Al3Ga2P5 (I-4m2) by DFT-PBE -> mass per unit volume 2.986 g/cm³, mean nearest-neighbor separation 2.382 angstrom, lattice constant a 3.897 angstrom, cell length c 27.48 angstrom, P-site bond length averaged over the 4 nearest neighbours 2.384 angstrom
CuAu-ordered GaAlAs2 (P-4m2) by DFT-PBE -> mass per unit volume 4.328 g/cm³, mean nearest-neighbor separation 2.483 angstrom, lattice constant a 4.062 angstrom, cell length c 5.732 angstrom, As-site bond length averaged over the 4 nearest neighbours 2.486 angstrom
ZrSeTe (P3m1) by PBE+D3(BJ) -> mass per unit volume 6.229 g/cm³, mean nearest-neighbor separation 2.750 angstrom, lattice constant a 3.801 angstrom, cell length c 6.345 angstrom, Zr-site bond length averaged over the 6 nearest neighbours 2.789 angstrom
GdCo2 (F-43m) by DFT-PBEsol -> mass per unit volume 10.56 g/cm³, mean nearest-neighbor separation 2.623 angstrom, lattice constant a 7.021 angstrom, Co-site bond length averaged over the 6 nearest neighbours 2.482 angstrom [experiment: GdCo2 (Fd-3m): density = 9.6 g/cm³]
rock-salt lead selenide (Fm-3m), +1% (001) biaxial strain by DFT (r2SCAN) -> mass per unit volume 7.949 g/cm³, mean nearest-neighbor separation 3.079 angstrom, minimum first-shell coordination distance d_min of Pb 3.079 angstrom, distance from Pb to its farthest first-shell neighbor 3.116 angstrom, out-of-plane strain ε_⊥ for the (001) orientation -0.204 % [experiment: unstrained PbSe (Fm-3m): density = 8.3 g/cm³]
VRuO4 (Cmmm) by DFT-PBE -> mass per unit volume 5.836 g/cm³, mean nearest-neighbor separation 1.923 angstrom, lattice constant a 6.574 angstrom, b 6.666 angstrom, cell length c 2.805 angstrom, V-site bond length averaged over the 6 nearest neighbours 1.911 angstrom
defect chalcopyrite cadmium thiogallate by DFT-PBE -> mass per unit volume 3.822 g/cm³, mean nearest-neighbor separation 2.347 angstrom, lattice constant a 5.644 angstrom, cell length c 10.37 angstrom, S-site bond length averaged over the 3 nearest neighbours 2.396 angstrom [experiment: density = 4.03 g/cm³ (defect chalcopyrite), a = 5.577, c = 10.08 Å (thiogallate)]
NbBiO2 (R-3m) by DFT-PBEsol -> mass per unit volume 7.808 g/cm³, mean nearest-neighbor separation 2.339 angstrom, lattice constant a 3.100 angstrom, cell length c 25.59 angstrom, Bi-site bond length averaged over the 6 nearest neighbours 3.100 angstrom
PbTiSr2O6 (P4/mmm) by DFT-PBE -> mass per unit volume 6.263 g/cm³, mean nearest-neighbor separation 2.162 angstrom, lattice constant a 4.125 angstrom, cell length c 8.200 angstrom, Sr-site bond length averaged over the 12 nearest neighbours 2.913 angstrom
NbCo6Ge6 (P6/mmm) by DFT-PBEsol -> mass per unit volume 8.999 g/cm³, mean nearest-neighbor separation 2.421 angstrom, lattice constant a 4.954 angstrom, cell length c 7.659 angstrom, Co-site bond length averaged over the 10 nearest neighbours 2.460 angstrom
Bi (P63/mmc) by DFT-PBEsol -> mass per unit volume 11.54 g/cm³, mean nearest-neighbor separation 3.456 angstrom, lattice constant a 3.526 angstrom, cell length c 5.585 angstrom, minimum nearest-neighbour distance for Bi 3.456 angstrom [experiment: Bi (R-3m): density = 9747 kg/m³]
AlCuC2O6 (R-3) by DFT-PBE -> mass per unit volume 3.683 g/cm³, mean nearest-neighbor separation 1.462 angstrom, lattice constant a 4.629 angstrom, cell length c 15.35 angstrom, Al-site bond length averaged over the 6 nearest neighbours 1.923 angstrom
NbLuC2 (R-3m) by DFT-PBEsol -> mass per unit volume 9.859 g/cm³, mean nearest-neighbor separation 2.273 angstrom, lattice constant a 3.236 angstrom
HSe (P4_12_12) by r2SCAN+D3(BJ) -> mass per unit volume 3.644 g/cm³, mean nearest-neighbor separation 1.484 angstrom, lattice constant a 4.480 angstrom, cell length c 14.53 angstrom, average distance from the Se site to the atoms in its nearest-neighbour shell 1.484 angstrom
TiHfPb2O6 (P4mm) by DFT-PBE -> mass per unit volume 8.854 g/cm³, mean nearest-neighbor separation 2.078 angstrom, lattice constant a 4.029 angstrom, Hf-site bond length averaged over the 5 nearest neighbours 2.039 angstrom
Hg2SSe (Cm) by DFT-PBEsol -> mass per unit volume 7.806 g/cm³, mean nearest-neighbor separation 2.580 angstrom, lattice constant a 15.72 angstrom, b 4.254 angstrom, cell length c 7.372 angstrom, β (conventional cell) 117.9 °
MoTi3Hf2N6 (Cm) by DFT-PBEsol -> mass per unit volume 9.279 g/cm³, mean nearest-neighbor separation 2.111 angstrom, lattice constant a 13.40 angstrom, b 3.049 angstrom, cell length c 6.128 angstrom, β (conventional cell) 103.4 °
SnTiSr2O6 (P4/mmm) by DFT-PBE -> mass per unit volume 5.556 g/cm³, mean nearest-neighbor separation 2.147 angstrom, lattice constant a 4.036 angstrom, cell length c 8.034 angstrom, Sr-site bond length averaged over the 12 nearest neighbours 2.850 angstrom
Zn2SiGeAs4 (Pc) by DFT (r2SCAN) -> mass per unit volume 5.005 g/cm³, mean nearest-neighbor separation 2.389 angstrom, lattice constant a 6.517 angstrom, b 6.807 angstrom, cell length c 10.27 angstrom, β (conventional cell) 129.3 °
PbZrSe4 (P-3m1) by PBE+D3(BJ) -> mass per unit volume 6.673 g/cm³, mean nearest-neighbor separation 2.775 angstrom, lattice constant a 3.856 angstrom, cell length c 23.75 angstrom, Pb-site bond length averaged over the 6 nearest neighbours 2.860 angstrom
Pb3Si3N8 (P-6) by DFT-PBEsol -> mass per unit volume 7.071 g/cm³, mean nearest-neighbor separation 1.853 angstrom, lattice constant a 8.339 angstrom, cell length c 3.189 angstrom, Pb-site bond length averaged over the 4 nearest neighbours 2.139 angstrom
GaBAsBi (R3m) by r2SCAN+rVV10 -> mass per unit volume 7.270 g/cm³, mean nearest-neighbor separation 2.284 angstrom, lattice constant a 3.338 angstrom, cell length c 25.88 angstrom, average distance from the Bi site to the atoms in its nearest-neighbour shell 2.479 angstrom
Mn2PBr (R3m) by DFT-PBE (remark: not the ground state) -> mass per unit volume 3.619 g/cm³, mean nearest-neighbor separation 2.429 angstrom, lattice constant a 4.028 angstrom, cell length c 21.62 angstrom, average distance from the Mn site to the atoms in its nearest-neighbour shell 2.527 angstrom
Zn2CdMgO4 (P3m1), P3m1 ordering, 10% unlike pairs by DFT-PBEsol -> mass per unit volume 5.341 g/cm³, mean nearest-neighbor separation 2.004 angstrom, lattice constant a 3.317 angstrom, cell length c 21.63 angstrom
ZnCdCa2O4 (Cm) by DFT-PBE -> mass per unit volume 4.272 g/cm³, mean nearest-neighbor separation 2.120 angstrom, lattice constant a 12.06 angstrom, b 3.747 angstrom, cell length c 6.506 angstrom, β (conventional cell) 121.6 °
Hf2ZrBa3O9 (Cmmm) by DFT-PBE -> mass per unit volume 7.477 g/cm³, mean nearest-neighbor separation 2.270 angstrom, lattice constant a 5.947 angstrom, b 17.84 angstrom, cell length c 4.204 angstrom, Hf-site bond length averaged over the 6 nearest neighbours 2.098 angstrom
Cr3Si-type V3As, +1.5% (110) biaxial strain by DFT-PBEsol -> mass per unit volume 7.259 g/cm³, mean nearest-neighbor separation 2.409 angstrom, minimum first-shell coordination distance d_min of As 2.600 angstrom, distance from As to its farthest first-shell neighbor 2.644 angstrom, out-of-plane strain ε_⊥ for the (110) orientation -1.072 %
Pb3C2Ge (Imm2) by DFT-PBEsol -> mass per unit volume 8.995 g/cm³, mean nearest-neighbor separation 2.369 angstrom, lattice constant a 3.860 angstrom, b 11.96 angstrom, cell length c 5.747 angstrom, average distance from the Pb site to the atoms in its nearest-neighbour shell 2.321 angstrom
CuMgO2 (P-6m2) by DFT-PBEsol -> mass per unit volume 4.603 g/cm³, mean nearest-neighbor separation 2.016 angstrom, lattice constant a 3.492 angstrom, cell length c 4.094 angstrom, Mg-site bond length averaged over the 4 nearest neighbours 2.024 angstrom
TeSMoO9 (Amm2) by DFT-PBE -> mass per unit volume 2.928 g/cm³, mean nearest-neighbor separation 1.707 angstrom, lattice constant a 3.133 angstrom, b 8.120 angstrom, cell length c 17.82 angstrom, S-site bond length averaged over the 4 nearest neighbours 1.641 angstrom
GaHgTe2 (R-3m) by DFT-PBEsol -> mass per unit volume 8.489 g/cm³, mean nearest-neighbor separation 2.911 angstrom, lattice constant a 4.133 angstrom, Hg-site bond length averaged over the 6 nearest neighbours 3.039 angstrom [experiment: GaHgTe2 (tetragonal): density = 7.31 g/cm³ (X-ray density)]
MoZrN2 (P-6m2) by DFT-PBE -> mass per unit volume 7.979 g/cm³, mean nearest-neighbor separation 2.211 angstrom, lattice constant a 2.966 angstrom, cell length c 5.878 angstrom, Mo-site bond length averaged over the 6 nearest neighbours 2.162 angstrom